gas-phase reaction GeCl3(NHMe) → GeCl3 + NHMe / r2SCAN-D4//PBE0-D3(BJ) (remark: not checked against measurements) / bond-breaking enthalpy at 298 K 294.3 kJ mol⁻¹
In-Ga-Zn oxide (amorphous, 2:1:1 metal atomic ratio), In atom (neighbours O at 2.06, 2.16, 2.17 and 2.21 Å; H at 1.78 Å; nearest metal Zn at 3.09 Å; 1.78 Å from the defect) at interstitial H (charge -1; as H on metal; nearest metals In at 1.8 Å, In at 2.3 Å, Zn at 2.4 Å, Zn at 3.0 Å and Zn at 3.1 Å) / HSE06 ΔSCF on r2SCAN geometries (remark: not checked against measurements; a learned potential made the glass; usually not the lowest form at this charge; without the cell's charged background, about 0.2 eV higher per unit of positive charge) / EB(In 3d) − ⟨EB(In 3d, defect-free film)⟩ -0.07 eV
AlN(10-10), with one NH2 on each top Al and one H on each top N, band of the Mo-O stretch of O bonded to Mo (mixed with the twist of NH2 bonded to Al and Mo; bend of NH bonded to three Al; the lower in wavenumber of 2 such; one mode per cell) at the reacting site after the step N-H* + MoO2Cl2 → N-MoO2Cl* + HCl, 0.9 nm² cell / rev-vdW-DF2 (remark: the product may have lower forms) / wave number (harmonic) 883 cm^-1
amorphous-phase InGaZnO4, Zn atom (bonded to 5 O at 1.92 to 2.34 Å), defect-free quenched configuration #1 / LAK on r2SCAN geometries (remark: such values missed their lab check; a learned potential made the glass) / zinc-67 quadrupolar coupling C_Q 18.6 MHz
Cl_Se in free-standing monolayer 1T-PtSe2 / r2SCAN+rVV10 + spin-orbit coupling (remark: such values missed their lab check) / (+1/0) donor level above the valence band 0.54 eV / (+1/0) donor level below the conduction band 0.86 eV / vacuum-referenced (+1/0) charge transition level -5.21 eV / (0/−1) acceptor level above the valence band 1.47 eV / (0/−1) acceptor level below the conduction band -0.07 eV / vacuum-referenced (0/-1) charge transition level -4.28 eV
the aqueous cleavage of the Ga-As bond of GaCl2(H2O)-AsH2 (a cluster model of GaAs) by HBr, 3 further explicit waters, etchant at 1 mol/L, its parts already together, a path on which the metal first binds the new group / ωB97M-V/C-PCM//B3LYP-D4 (remark: this method missed its lab check; in ωB97M-V/SMD it lies below a neighboring minimum, so is no barrier from that side; includes the metal's uptake of water; the metal may hold too few waters) / Gibbs free energy of TS3 (Ga-As bond cleavage) relative to the separated reactants at 25 °C -5.0 kJ mol⁻¹
interstitial H near the interface of amorphous HfO2 on amorphous InGaZn4O7, 1.8 Å into the amorphous HfO2 from interface 1, bonded to 1 O at charge +1, bonded to 1 Ga + 1 Zn at charge -1 / HISS (remark: one site in one model; one charge is only metastable; its depth differs with its charge; the same calculation in HSE06 missed its lab check) / thermodynamic charge-state transition energy (+1/-1) measured from the valence band top of amorphous InGaZn4O7 3.91 eV
Ni3Sb (Pmmn), with the a axis shorter than b / TASK (remark: not checked against measurements) / ballistic-limit conductance per cross-sectional area, current crossing the (001) plane 0.859 ×10¹⁵ S/m² / ballistic-limit conductance per cross-sectional area, current crossing the (100) plane 0.977 ×10¹⁵ S/m² / ballistic-limit conductance per cross-sectional area, current crossing the (010) plane 0.751 ×10¹⁵ S/m² / ballistic-limit conductance per cross-sectional area, current crossing the (110) plane 0.929 ×10¹⁵ S/m² / ballistic-limit conductance per cross-sectional area, current crossing the (101) plane 0.961 ×10¹⁵ S/m² / ballistic-limit conductance per cross-sectional area, current crossing the (011) plane 0.801 ×10¹⁵ S/m²
SiCl4 adsorbed on GaN(0001), with three F for every four top Ga atoms, coverage 0.95 per nm², intact / r2SCAN+rVV10 (remark: not checked against measurements; partly dissociated, with a bond stretched by over 18%; the slab has an unscreened polarization field; at best metastable, as a reacted form is lower in r2SCAN+rVV10; a bond of the surface opens) / adsorption energy E_ads (negative = exothermic) -1.13 eV
bare α-quartz SiO2(0001), closed by siloxane bridges, band of the antisymmetric Si-O stretch of O bonded to Hf and two Si (the higher in wavenumber of 2 such; one mode per cell) at the reacting site after the step HfCl4 → HfCl3* + Cl*, 1.4 nm² cell / DFT-PBEsol (remark: not checked against measurements; the product may have lower forms; rough, from few k-points) / in-plane IR intensity per cell (x + y) 410 km/mol
niobium disilicide (P6_222), freestanding 0.88 nm thick membrane with (0001) surface orientation, made, thickness 4 ML, temperature 300 K, current direction [11-20], resolved by atomic-sphere weights / DFT-r2SCAN / fraction of the ballistic conductance carried by layer 1 from the top (Nb/Si) 36.8 % / fraction of the ballistic conductance carried by layer 2 from the top (Nb/Si) 19.1 % / fraction of the ballistic conductance carried by layer 3 from the top (Nb/Si) 13.2 % / fraction of the ballistic conductance carried by layer 4 from the top (Nb/Si) 30.9 %
dissociation of adsorbed SiFI3 into adsorbed SiI3 and an adsorbed F atom on Si-terminated PtSi(011) (axes b < a < c) / r2SCAN+rVV10//rev-vdW-DF2 (remark: not checked against measurements; a pose with a barely broken bond is lower) / reaction energy E_rxn, non-interacting separate adsorbates -1.74 eV
Rh(cyclo[CCHCHCHCH]) adsorbed on Al/Rh-terminated RhAl(110) / r2SCAN+rVV10//rev-vdW-DF2 (remark: the same calculation in rev-vdW-DF2 missed its lab check) / formation energy referenced to solid Rh and gas-phase CH4 and H2 6.92 eV
bare RuAl(110), C atom (bonded to 3 H and N; one of 3 alike) of intact adsorbed NMe3, coverage 1.00 per nm² / RPBE ΔSCF on r2SCAN+rVV10 geometries (remark: its lab check passed, but had no case like this) / EB(C 1s) (EF = 0, calibrated to one experimental line) 285.74 eV
amorphous SiBCN with 8 at.% H (Si28B24N54C8H10 model), reaction Si-C + H2 → Si-H + H-C of one molecule with one Si-C bond, min. found across such bonds / r2SCAN on r2SCAN+rVV10 geometries (remark: barely checked against measurements; the glass is a bond-switching model; this glass's gap and easiest reactions may be those of defects; probably about 0.2 eV too low, to judge by coupled cluster on molecules; the attacked bond doesn't fully break) / barrier height ΔE‡ relative to the infinitely separated molecule and glass 0.91 eV
(CH3)3SiCl adsorbed on bare Co(0001), molecularly adsorbed at 1.19 per nm² / rev-vdW-DF2 (remark: the same calculation in r2SCAN+rVV10 missed its lab check; at best metastable, as a reacted form is lower in r2SCAN+rVV10) / adsorption energy E_ads (negative = exothermic) -0.54 eV
Si in place of one Mo atom 4.1 Å below the Si-terminated Mo3Si(110) surface / RPBE on rescaled rev-vdW-DF2 geometries (remark: the same calculation in rev-vdW-DF2 missed its lab check on pure metals) / energy to replace one molybdenum atom with silicon using the elemental solids as reservoirs 1.01 eV
3C-silicon carbide (F-43m), Ti incorporated on the C sublattice, q = +2, Ti displaced from the lattice site on relaxation, similar to a vacancy–interstitial complex / HSE06 (partly with r2SCAN force constants) + T-matrix (remark: not checked against measurements; the defect's scattering is probably a little low; a weak resonance can come from the cell's size; from a small supercell, whose images affect the defect strongly) / frequency of resonant phonon scattering 5.5 THz
wurtzite GaN(0001) sandwiched between short-circuited Re(0001) electrodes, 8 cation planes thick, hcp Re strained to fit the film, abrupt single-domain model, planes counted from the interface that the polarization points away from / r2SCAN+rVV10 (remark: not checked against measurements) / DOS at the Fermi level in cation layer 7 0.018 per eV per cation / DOS at the Fermi level in cation layer 8 0.052 per eV per cation
amorphous In-Ga-Zn oxide (In:Ga:Zn = 2:1:2), Ga atom (bonded to 5 O; 3.50 Å from the defect) at interstitial H (charge -1; as H on metal; nearest metals Zn at 1.8 Å, In at 1.8 Å, Zn at 3.0 Å, Ga at 3.0 Å and In at 3.0 Å) / HSE06 on r2SCAN geometries (remark: such values missed their lab check; a learned potential made the glass; usually not the lowest form at this charge; includes a lasting rearrangement of the glass) / ⁷¹Ga quadrupole coupling constant (C_Q) 11.0 MHz
lone aluminum adatom at a B step on Al(111) whose edge has silicon in every second site / r2SCAN+rVV10 (remark: the added element's arrangement is assumed) / shortest distance to an Si atom at the bottom of the step 2.62 Å / absolute Hirshfeld spin moment at the foot of the step 0.00 Bohr magnetons
interstitial H atom in the vicinity of the a-ZrO2/a-SiO2 interface, z = 0.8 Å into a-SiO2 (z = 0 at interface 1), nearest bonded atoms 1 O at q = +1 and 1 Zr at q = -1 / HISS (remark: one site in one model; shallow levels aren't counted; includes a wider rearrangement of the stack; its depth differs with its charge) / stable charge state q at EF = EV (amorphous ZrO2) 1 e / stable defect charge for the Fermi level at the bottom of the conduction band of amorphous ZrO2 -1 e
aqueous conversion of [Mn(NO3)(OH)(H2O)4] (octahedral, sextet, ligand bound by 1 O) to [Mn(NO3)(OH)(H2O)2] (trigonal bipyramidal, sextet, ligand bound by 2 O), balanced by liquid water; ligand, in any protonation state: nitrate / LC-ωPBE-D3(BJ)/SMD//B3LYP-D4 with no outer waters (remark: not checked against measurements) / change in standard Gibbs free energy at 25 °C -8.5 kJ mol⁻¹
reaction CF3OCF=CF2(g) + e⁻ → CF3OCCF2(g) + F⁺(g) + 2e⁻, parent molecule: perfluoro(methyl vinyl ether) / B2GP-PLYP-D3(BJ)//ωB97X-D3(BJ) (remark: this method's mean absolute error is over its lab check's limit) / thermodynamic energy threshold E_thr at 0 K 22.56 eV